DFT results

formula & symmetry & theory & result \\
\hline
Ga$_{5}$P$_{2}$As$_{2}$Sb & R3m, no. 160 & r2SCAN meta-GGA & average volume per atom 22.9 Å³ per atom \\
RuVW$_{4}$ & P4/mmm, no. 123 & SevenNet-0 (machine-learned potential) & polycrystalline shear modulus in the Voigt-Reuss-Hill approximation 31.86 GPa; VRH Young's modulus 92.38 GPa; C11 357.7 GPa; C12 285.9 GPa; C13 279.4 GPa; C33 351.8 GPa \\